Simulation summary

bare W(110), one impact of a neutral 50 eV Ar atom, incident along the normal, on a line that passes 1.57 Å from W at the top and 1.69 Å from W at the top, slab at 0 K by RPBE molecular dynamics (remark: not checked against measurements; one trajectory, not a mean) => Ar projectile depth at deepest penetration (from the topmost host atom, positive downward) 0.84 Å, maximum recoil energy of any slab atom 14.03 eV
Mo(110) with 0.5 ML O in threefold hollows, (2×1), one impact of a neutral 35 eV Ar atom, incident along the normal, on a line that passes 0.97 Å from Mo 0.1 Å below the top and 1.70 Å from Mo at the top, slab at 0 K by r²SCAN molecular dynamics (remark: one trajectory, not a mean) => Ar projectile depth at deepest penetration (from the topmost host atom, positive downward) -0.68 Å, minimum over time of the distance from the projectile to the nearest Mo atom 1.57 Å, minimum over time of the distance from the projectile to the nearest O atom 2.48 Å, max. recoil KE of any Mo slab atom 10.86 eV, max. recoil KE of any O slab atom 0.42 eV
Si(100)-(2×1), with one Br on each dimer atom, one impact of a neutral 75 eV Ar atom, incident along the normal, aimed at a point 0.1 Å from the middle of the widest gap between the top atoms, on a line that passes 1.90 Å from Si 1.2 Å below the top and 0.15 Å from Si 2.5 Å below the top, slab at 0 K by RPBE molecular dynamics (remark: not checked against measurements; one trajectory, not a mean) => Ar projectile depth at deepest penetration (from the topmost host atom, positive downward) 4.05 Å, maximum recoil energy of any slab atom 61.02 eV
α-cristobalite SiO2(101) with 4.9 single silanols per nm², after adding 2.5 HCl per nm², one impact of a neutral 50 eV Ar atom, incident along the normal, aimed at a point 0.1 Å from the highest Si atom, on a line that passes 1.16 Å from H 0.5 Å above the top and 0.81 Å from O 0.1 Å below the top, slab at 0 K by r²SCAN molecular dynamics (remark: the slab is thin for this impact; one trajectory, not a mean) => Ar projectile depth at deepest penetration (from the topmost host atom, positive downward) 0.61 Å
GaN(0001) surface with Cl at three-quarter coverage with respect to the top Ga layer, one impact of a neutral 50 eV Ar atom, incident along the surface normal, on a trajectory passing 1.42 Å from the Cl atom 1.8 Å above the top and 0.16 Å from the Ga atom 0.1 Å below the top, substrate at 0 K by RPBE molecular dynamics (remark: not checked against measurements; one trajectory, not a mean) => Ar projectile depth at deepest penetration (from the topmost host atom, positive downward) -0.68 Å, maximum recoil energy of any slab atom 9.45 eV
rearranged amorphous Si₃N₄ with F and NH, one impact of a neutral 50 eV Ar atom, impacting along the normal, with in-plane distances of 0.33 Å from H (1.0 Å below the surface top) and 0.78 Å from N (1.8 Å below the surface top), at 0 K by r²SCAN molecular dynamics (remark: the slab is thin for this impact; one trajectory, not a mean; a learned potential made the glass) => Ar projectile depth at deepest penetration (from the topmost host atom, positive downward) 4.64 Å